First-principles data

crystal  method  remark  result
orthorhombic YGe3(010) on cubic NaCl(100), coincidence cell 2  r²SCAN+rVV10 with HSE06 band edges  this method failed a lab check: a barrier's change between two metals on one substrate  Φ_Bn 0.509 eV; Φ_Bp 6.18 eV
tetragonal MgF2(100) on cubic PbS(100), coincidence cell 2  r²SCAN+rVV10  -  separation work 0.232 J m⁻²; minimum distance across the interface d_min 2.89 Å; interfacial dipole shift 0.230 eV